Relaxed structures from a DFT study of these cases:
- bulk polar (Pca21) Hf0.5Zr0.5O2; ordered alloy, stress-free
- bulk fluorite-type CoSi2; stress-free
- a shorted capacitor of polar (Pca21) Hf0.5Zr0.5O2 (001) between Si-ended CoSi2(001) electrodes; 8 cation planes thick, ordered alloy, fluorite-type CoSi2 strained to fit the film, abrupt single-domain model

They can include metastable forms, forms that only their symmetry keeps from distorting, and reference structures, such as a clean host or a free molecule. Many lattices were held, and may come from another functional. Learned potentials proposed many of the starting structures, and made any amorphous part.

A periodic stack of film and electrode (6 Co, 8 Hf, 33 O, 16 Si and 8 Zr atoms), relaxed in r2SCAN+rVV10 with its third lattice vector free:
71
Lattice="0.0015 5.0351 0 -5.2453 0 0 0.0922 2.4789 31.3342" pbc="T T T"
O -1.909 0.944 0.661
O -4.541 1.62 0.678
O -1.237 3.605 1.239
O -3.883 4.001 1.236
Hf -5.09 2.632 2.487
Zr -2.471 4.992 2.489
O -0.707 0.947 3.22
O -3.338 1.658 3.198
O -1.407 3.617 3.76
O -4.051 4.003 3.761
Zr -2.803 2.631 5.027
Hf -0.183 4.969 5.022
O -1.941 0.918 5.725
O -4.569 1.627 5.752
O -1.227 3.606 6.297
O -3.871 3.997 6.292
Hf -5.092 2.639 7.553
Zr -2.473 4.983 7.558
O -0.709 0.95 8.285
O -3.335 1.659 8.257
O -1.403 3.616 8.829
O -4.049 4.006 8.823
Zr -2.801 2.628 10.089
Hf -0.182 4.971 10.086
O -1.938 0.92 10.793
O -4.567 1.627 10.814
O -3.866 3.997 11.347
O -1.227 3.608 11.369
Hf -5.089 2.639 12.614
Zr -2.47 4.98 12.626
O -3.335 1.657 13.325
O -0.706 5.988 13.35
O -1.397 3.618 13.918
O -4.049 4.01 13.864
Zr -2.811 2.626 15.151
Hf -0.184 4.972 15.153
O -4.55 1.616 15.901
O -1.906 5.983 15.881
O -3.897 4.016 16.364
O -1.258 3.609 16.501
Hf -5.051 2.663 17.671
Zr -2.417 4.941 17.734
O -1.065 6.308 18.511
O -3.693 6.373 18.543
O -3.791 3.802 18.755
Si -1.086 3.857 20.177
Si -0.985 6.451 20.249
Si -3.674 6.362 20.274
Si -3.583 3.932 20.418
Co -2.391 2.545 21.531
Co -5.021 5.115 21.511
Si -3.714 3.824 23.006
Si -1.076 3.832 22.963
Si -3.702 6.348 23.009
Si -1.086 6.338 22.995
Co -5.024 2.585 24.365
Co -2.392 5.065 24.364
Si -3.719 6.338 25.712
Si -1.089 6.34 25.721
Si -3.701 3.829 25.775
Si -1.089 3.811 25.768
Co -2.411 2.52 27.181
Co -5.029 5.111 27.178
Si -1.215 6.214 28.418
Si -3.846 6.46 28.424
Si -0.917 3.679 28.526
Si -3.552 3.947 28.516
O -1.322 6.197 30.095
O -3.946 6.458 30.1
Zr -2.714 5.123 31.287
Hf -0.088 7.43 31.32

A periodic stack of film and electrode (6 Co, 8 Hf, 33 O, 16 Si and 8 Zr atoms), relaxed in r2SCAN+rVV10 with its third lattice vector free:
71
Lattice="0.0015 5.0351 0 -5.2453 0 0 0.2057 2.1344 31.2214" pbc="T T T"
O -4.405 1.626 0.635
O -1.847 1.061 0.888
O -1.18 3.626 1.143
O -3.803 3.985 1.18
Hf -5.057 2.59 2.418
Zr -2.47 4.952 2.496
O -0.673 0.93 3.247
O -3.361 1.583 3.24
O -1.397 3.57 3.715
O -4.054 3.929 3.736
Zr -2.779 2.575 4.999
Hf -0.154 4.929 4.993
O -1.907 0.876 5.729
O -4.526 1.549 5.787
O -1.191 3.56 6.273
O -3.833 3.932 6.275
Hf -5.069 2.588 7.531
Zr -2.452 4.937 7.53
O -0.697 0.915 8.294
O -3.321 1.596 8.274
O -1.392 3.576 8.813
O -4.034 3.951 8.815
Zr -2.777 2.575 10.067
Hf -0.16 4.93 10.061
O -1.913 0.874 10.797
O -4.542 1.574 10.818
O -1.194 3.562 11.354
O -3.838 3.944 11.352
Hf -5.059 2.597 12.597
Zr -2.44 4.926 12.602
O -3.297 1.614 13.303
O -0.667 5.932 13.329
O -1.368 3.563 13.894
O -4.015 3.958 13.898
Zr -2.778 2.55 15.118
Hf -0.165 4.952 15.115
O -4.551 1.606 15.833
O -1.923 5.884 15.802
O -1.21 3.543 16.463
O -3.854 3.971 16.467
Hf -4.982 2.688 17.661
Zr -2.361 4.819 17.697
O -3.617 1.311 18.342
O -0.982 6.234 18.334
Si -1.022 3.741 19.982
Si -3.675 3.751 19.996
Si -3.616 6.243 20.06
Si -1.029 6.255 20.055
Co -2.34 2.474 21.305
Co -4.969 5.046 21.31
Si -3.65 3.764 22.718
Si -1.034 3.765 22.725
Si -3.653 6.281 22.767
Si -1.026 6.281 22.777
Co -4.951 2.531 24.11
Co -2.354 5.002 24.118
Si -3.647 3.775 25.542
Si -1.027 3.761 25.483
Si -3.661 6.289 25.482
Si -1.032 6.279 25.451
Co -2.305 2.462 26.924
Co -5.012 5.064 26.933
Si -3.474 3.927 28.144
Si -0.706 3.521 28.222
Si -1.214 6.122 28.195
Si -3.903 6.549 28.243
O -1.315 6.114 29.841
O -0.85 3.617 29.855
O -3.889 6.341 29.888
Zr -2.469 4.763 31.078
Hf -0.013 2.156 31.201
